DFT results

crystal  system  method  remark  shift of the onset of the O K-edge absorption (relative to the same atom without the defect) [eV]  shift of the centroid of the O K-edge absorption (relative to the same atom without the defect) [eV]
amorphous InGaZnO$_{4}$ with a low mass density of 4.75 g cm⁻³  O atom (neighbours Zn at 1.92 Å (which has 4 O), In at 2.04 Å (4 O), In at 2.11 Å (5 O); 3.0 Å from the defect) at an O vacancy (charge 0; the missing O was bonded to 2 In and 1 Ga; nearest metals Ga at 1.6 Å, In at 1.8 Å, In at 2.4 Å, Ga at 3.4 Å and In at 3.6 Å)  r2SCAN with a full core hole  such values missed their lab check; a learned potential made the glass  -0.25  -0.03
amorphous In-Ga-Zn oxide (In:Ga:Zn = 1:4:1)  O atom (of a hydroxyl; neighbours Ga at 1.91 Å (which has 4 O), Zn at 2.19 Å (4 O), In at 2.37 Å (6 O); H at 0.989 Å; 0.99 Å from the defect) at interstitial H (charge +1; as a hydroxyl; nearest metals Ga at 2.3 Å, Zn at 2.3 Å, Ga at 2.4 Å, Ga at 2.5 Å and In at 2.8 Å)  r2SCAN with a full core hole  such values missed their lab check; a learned potential made the glass  2.00  1.00
amorphous gallium zinc oxide with an atomic Ga:Zn ratio of 5:1  O atom (neighbours Ga at 1.85 Å (which has 4 O), Ga at 1.92 Å (4 O), Ga at 1.97 Å (4 O); 1.42 Å from the defect) at an O vacancy (charge +2; the missing O was bonded to 3 Ga; nearest metals Ga at 2.0 Å, Ga at 2.2 Å, Ga at 2.2 Å, Ga at 3.1 Å and Ga at 3.6 Å)  LAK with a full core hole on r2SCAN geometries  such values missed their lab check; a learned potential made the glass  -0.15  -0.80
amorphous In-Ga oxide (In:Ga = 3:1)  O atom (neighbours Ga at 1.83 Å (which has 5 O), Ga at 1.99 Å (6 O), In at 2.14 Å (5 O), In at 2.36 Å (5 O); 2.85 Å from the defect) at an O vacancy (charge 0; the missing O was bonded to 4 In; nearest metals In at 1.7 Å, In at 2.3 Å, In at 2.6 Å, In at 2.7 Å and Ga at 2.9 Å)  LAK with a full core hole on r2SCAN geometries  such values missed their lab check; a learned potential made the glass; it may ionize in a larger cell  -0.49  -0.12
amorphous gallium zinc oxide with an atomic Ga:Zn ratio of 2:1  O atom (neighbours Ga at 1.82 Å (which has 4 O), Ga at 1.92 Å (5 O), Ga at 1.94 Å (4 O); 2.7 Å from the defect) at an O vacancy (charge 0; the missing O was bonded to 2 Ga and 1 Zn; nearest metals Zn at 1.5 Å, Ga at 1.6 Å, Ga at 1.8 Å, Ga at 3.1 Å and Ga at 3.3 Å)  LAK with a full core hole on r2SCAN geometries  such values missed their lab check; a learned potential made the glass  -0.45  0.04
amorphous phase of In-Ga-Zn-O with 10:1:1 cation stoichiometry  O atom (neighbours In at 2.06 Å (which has 5 O), In at 2.09 Å (6 O), In at 2.09 Å (6 O); 2.95 Å from the defect) at an O vacancy (charge 0; the missing O was bonded to 4 In; nearest metals In at 1.7 Å, In at 2.0 Å, In at 2.5 Å, In at 2.9 Å and Zn at 3.7 Å)  r2SCAN with half a core hole  such values missed their lab check; a learned potential made the glass  -0.43  -0.11
amorphous phase of In-Ga-Zn-O with 2:1:3 cation stoichiometry  O atom (neighbours Zn at 1.93 Å (which has 4 O), Zn at 2.01 Å (3 O), Ga at 2.02 Å (4 O), Zn at 2.02 Å (4 O); 2.64 Å from the defect) at an O vacancy (charge 0; the missing O was bonded to 2 In, 1 Ga and 1 Zn; nearest metals In at 1.7 Å, Zn at 1.9 Å, Ga at 2.1 Å, In at 2.7 Å and Zn at 3.7 Å)  r2SCAN with a full core hole  such values missed their lab check; a learned potential made the glass  -0.49  0.03
amorphous gallium zinc oxide with an atomic Ga:Zn ratio of 1:1  O atom (neighbours Ga at 1.92 Å (which has 4 O), Zn at 2.00 Å (4 O), Zn at 2.01 Å (4 O), Zn at 2.15 Å (4 O); 3.04 Å from the defect) at an O vacancy (charge 0; the missing O was bonded to 2 Ga and 1 Zn; nearest metals Ga at 1.7 Å, Zn at 1.9 Å, Ga at 2.9 Å, Ga at 3.0 Å and Ga at 3.6 Å)  r2SCAN with a full core hole  such values missed their lab check; a learned potential made the glass; includes a lasting rearrangement of the glass  0.85  -0.01